Task: estimate the DFT-PBEsol result for Hf$_{0.5}$Zr$_{0.5}$O$_2$:Ti (Pca2₁, Ti on 6.25% of cation sites) ((111) film at 0% biaxial strain, one quasi-random Hf15Zr15Ti2O64 cell, uniform polarization reversal with the polar and spacer layers swapping roles) (remark: the same calculation in r2SCAN+rVV10 missed its lab check; another path to the same state is lower; real films switch at far lower fields).
Answer: intrinsic coercive field from the path's steepest slope (forward) 11.2 MV/cm and intrinsic coercive field from the path's steepest slope (backward) 10.5 MV/cm

Task: estimate the rev-vdW-DF2 on r2SCAN+rVV10 geometries result for the reaction P-O + H2 → P-H + H-O of one molecule with one P-O bond in borophosphosilicate glass with three B and two P to 14 Si (modelled as Si28B6P4O75) (mean over 3 typical bonds) (remark: the same calculation in r2SCAN+rVV10 missed its lab check on reaction energies; the glass is a bond-switching model).
Answer: reaction energy (from the free gas and the empty glass, negative if favourable) 0.37 eV

Q: What does rev-vdW-DF2 give for the band of the N-H stretch of weakly hydrogen-bonded NH bonded to Al and Si (one mode per cell) at the reacting site after the step N-H* + SiMe3(NMe2) → N-SiMe3* + HNMe2 on (10-10) surface of AlN with one NH$_2$ group bonded to each outermost aluminum and one hydrogen atom to each outermost nitrogen (0.9 nm² cell) (remark: not checked against measurements; the product may have lower forms)?
A: The infrared intensity (per cell, field normal to the surface) is 1.1 km/mol.

Q: What does r2SCAN+rVV10 give for the ligand transfer O* + COF2 → O-COF* + F*, which hands F to a top Zn atom (originally bonded to 3 O) on bare wurtzite ZnO(10-10) (1.34 nm² cell)?
A: The length of the new F-Zn bond in the product is 1.91 Å and the length of the new C-O bond in the product is 1.29 Å.

Q: What does HSE06 (partly with r2SCAN force constants) + T-matrix and Boltzmann transport give for a Ni atom occupying a Si lattice site in 3C-silicon carbide [F-43m] (charge +2, no free-carrier scattering, 1e20 defects/cm³) (remark: the same calculation in r2SCAN missed its lab check on dopants that give free carriers; the defect's scattering is probably a little low; from a small supercell, whose images affect the defect strongly)?
A: The mean phonon-defect scattering rate (2 THz) is 0.25 ns⁻¹, the mean phonon-defect scattering rate (3 THz) is 1.5 ns⁻¹, the mean phonon-defect scattering rate (4 THz) is 6.3 ns⁻¹, the mean phonon-defect scattering rate (6 THz) is 240 ns⁻¹, the mean phonon-defect scattering rate (8 THz) is 100 ns⁻¹ and the mean phonon-defect scattering rate (12 THz) is 97 ns⁻¹.

Q: What does DFT-PBEsol give for the band of the symmetric stretch of H bonded to B and Si (mixed with the antisymmetric stretch of H bonded to B and Si; one mode per cell) at the reacting site after the step B2H6(g) → BH3* + BH3(g) (at the two atoms of one dimer (bare Si and bare Si)) on (2×1) Si(001) with H termination everywhere else (2.4 nm² cell) (remark: not checked against measurements; the product may have lower forms)?
A: The infrared intensity (per cell, field normal to the surface) is 1.1 km/mol.

Task: estimate the hybrid DFT (HSE06) result for a Zn atom occupying an Al lattice site in Al$_7$BN$_8$ [Cm] (an ordered alloy, on the 4b site with 4 N neighbours at a mean 1.90 Å) (remark: a further charge may be stable; not checked against measurements).
Answer: lowest stable charge -1 e

Task: estimate the HISS result for an O vacancy with 2 N in place of 2 O beside it near the interface of amorphous Al$_2$O$_3$ on amorphous InGaZnO$_4$ (2.0 Å into the amorphous Al2O3 from interface 1) (remark: one site in one model; the glass itself may hold the carrier; includes a wider rearrangement of the stack; the same calculation in HSE06 missed its lab check).
Answer: transition level above valence band of amorphous InGaZnO4 (+4/+3) 0.81 eV

Task: estimate the PBE0-D3(BJ)//ωB97X-D3(BJ) result for the gas-phase bond fission of MoH$_2$Cl$_3$ yielding MoH$_2$Cl$_2$ + Cl (remark: not checked against measurements).
Answer: bond dissociation energy at 0 K 3.31 eV

Task: estimate the DFT (r2SCAN) result for an O atom (of a hydroxyl; neighbours Zn at 1.95 Å (which has 5 O), Ga at 1.96 Å (5 O); H at 0.969 Å; 0.97 Å from the defect) at interstitial H (charge -1; as a hydroxyl; nearest metals Zn at 2.4 Å, Ga at 2.4 Å, Ga at 2.9 Å, Ga at 3.1 Å and Ga at 3.6 Å) in amorphous gallium zinc oxide with an atomic Ga:Zn ratio of 5:1 (remark: such values missed their lab check; a learned potential made the glass; metals trap two of the electrons, and in HSE06 such forms are almost never as stable as charge +1; includes a lasting rearrangement of the glass).
Answer: quadrupole coupling C_Q of ¹⁷O 7.92 MHz and field-gradient asymmetry η 0.75

Q: What does HSE06+D3(BJ)//r2SCAN+rVV10 give for a single Cu adatom on clean InP(110) (unreacted with the surface) (remark: the same calculation in r2SCAN+rVV10 missed its lab check; an atom lies within the surface)?
A: The binding energy against the free atom (positive if bound) is 2.33 eV.

Q: What does LAK ΔSCF on r2SCAN geometries give for a Zn atom (neighbours O at 1.90, 1.92, 1.96 and 2.09 Å; nearest metal Ga at 2.99 Å) in a-In–Ga–Zn–O with cation ratio In:Ga:Zn = 2:3:1 (defect-free, quenched sample 1) (remark: not checked against measurements; a learned potential made the glass)?
A: The core-level Zn 2p binding-energy shift (relative to its element's mean in the defect-free film) is 0.14 eV.

Task: estimate the DFT (r2SCAN) result for the Ga-S pair ($\mathrm{Ga_{i}}$–$\mathrm{S_{O}}$) in β-gallium oxide (charge +1, on the Ga site with 6 O at 1.94 to 2.08 Å and the O site with 3 Ga at 1.84 to 1.94 Å, atom: S with 4 Ga at 2.25 to 2.31 Å and 3 O at 2.85 to 2.90 Å, part of the defect).
Answer: Bader charge of S (ground state) -1.01 e

Q: What does r2SCAN-D4//PBE0-D3(BJ) give for the gas-phase reaction P(SiH3)3 → P(SiH3)2 + SiH3?
A: The bond dissociation enthalpy at 298 K is 289.5 kJ/mol.

Task: estimate the LAK on r2SCAN geometries result for a Ga atom (bonded to 4 O at 1.79 to 1.94 Å) (the higher in coupling of 2 such) in amorphous gallium zinc oxide with an atomic Ga:Zn ratio of 1:5 (defect-free, quenched sample 2) (remark: such values missed their lab check; a learned potential made the glass; the sign means little, as η is near 1).
Answer: quadrupole coupling C_Q of ⁷¹Ga -19.9 MHz

Q: What does PBEsol + Landauer transport give for the Σ11 (441)/(-2-25)[1-10] asymmetric tilt grain boundary in CsCl-type RuAl (remark: the same calculation in r2SCAN missed its lab check on pure metals' clean boundaries)?
A: The specific resistance is 1.24 fΩ m², the mean electron reflection probability (incident from the (441) grain) is 63.1 %, the mean electron reflection probability (incident from the (-2-25) grain) is 62.6 % and the Landauer conductance per area is 0.5068 ×10¹⁵ S/m².

Task: estimate the r2SCAN+rVV10 result for a surface Mo atom (bonded to 10 Mo, and to Cl of the adsorbate; level with the adsorbate-free surface's top heavy atom; one of 2 alike) beside reacted AlMe2Cl (split into C2H6Al (on Mo) and Cl (on Mo)) on clean Mo(110) surface (coverage 0.89 per nm²) (remark: other products may be lower).
Answer: shortest bond length Mo-Mo 2.67 Å, longest bond length Mo-Mo 3.15 Å and bond length Mo-Cl (to the adsorbate) 2.56 Å

Task: estimate the r2SCAN+rVV10 result for an Ni atom adsorbed on free-standing graphene containing a divacancy with 4 O-for-C substitutions around its edge (remark: this method missed its lab check).
Answer: binding energy (at its deepest site, against the free atom, positive if bound) 1.95 eV, energy relative to bulk Ni (at its deepest site) 2.90 eV and energy relative to an adatom on the pristine sheet (at its deepest site) -0.76 eV

Task: estimate the rev-vdW-DF2 result for the reaction Hf(N(CH3)2)(NH3)* → Hf(HN(CH3)2)(NH2)* on Hf/N-terminated HfN(100) (remark: this method puts whole depositions too far uphill; the program warned about an electronic state).
Answer: reaction energy (each species adsorbed separately) -0.10 eV

Task: estimate the PBEsol on r2SCAN+rVV10 geometries result for a shorted capacitor of tetragonal (P4mm) BaTiO3 (001) between Ag(001) electrodes (17 cation planes thick, ending in TiO2, fcc Ag strained to fit the film, abrupt single-domain model) (remark: the same calculation in r2SCAN+rVV10 missed its lab check; sensitive to the k-mesh; sensitive to spin; carriers spilled into the film in r2SCAN+rVV10, so barriers and fields reflect a pinned band edge, not the interface; includes any change in the interface's bonding).
Answer: change in the electron barrier on polarization switching (pointing away from the electrode minus toward it) 0.06 eV

Q: What does optB88-vdW//rev-vdW-DF2 give for H elimination from adsorbed cyclo[CH$_2$CH$_2$CH$_2$CH$_2$CH] to adsorbed cyclo[CH$_2$CH$_2$CH$_2$CHCH] plus adsorbed H on the Si-terminated Mo$_3$Si(110) surface (remark: the same calculation in rev-vdW-DF2 missed its lab check)?
A: The activation barrier from the adsorbed reactant is 1.19 eV.

Q: What does hybrid DFT (HSE06) give for the F-Mg pair ($\mathrm{F_{i}}$–$\mathrm{Mg_{Ga}}$) in wurtzite gallium nitride (in its lowest form at each charge) (remark: not checked against measurements)?
A: The change in formation energy at a hydrostatic volume change of -1.5% (charge 0) is 235 meV, the change in formation energy at a hydrostatic volume change of +1.5% (charge 0) is -231 meV, the change in formation energy at -2% biaxial strain in the (001) plane (charge 0) is 287 meV, the change in formation energy at +2% biaxial strain in the (001) plane (charge 0) is -311 meV, the change in formation energy at -1% strain under uniaxial stress along [100] in the most favourable orientation (charge 0) is 38 meV and the change in formation energy at +1% strain under uniaxial stress along [100] in the most favourable orientation (charge 0) is -60 meV.

Task: estimate the transition-state theory on r2SCAN+rVV10 result for the reaction TaCl5 → TaCl4* + Cl* at a full inhibitor layer of (dimethylamino)trimethylsilane (bound by SiMe3(NMe2) → SiC5H14N* + ½ H2; 2.0 per nm²), less one molecule per cell, on bare W(110) (1.48 nm² cell, gas at 10 Pa) (remark: not checked against measurements; the product can fall back, so it assumes a further step that takes 1 s; with estimated vibrations).
Answer: log10 of the net rate per site in s⁻¹, ignoring competing reactions (250 °C) 3.1, log10 of the net rate per site in s⁻¹, ignoring competing reactions (400 °C) 2.4 and log10 of the net rate per site in s⁻¹, ignoring competing reactions (550 °C) 2.0

Q: What does DFT-PBEsol give for layered hexagonal (held flat) Al0.67Sc0.33N with La on 16.7% of the cation sites (clamped to the wurtzite phase's (0001) plane at +3% biaxial strain, one quasi-random Al24Sc16La8N48 cell) (remark: not checked against measurements)?
A: The lattice constant a is 3.522 Å and the lattice constant c is 4.618 Å.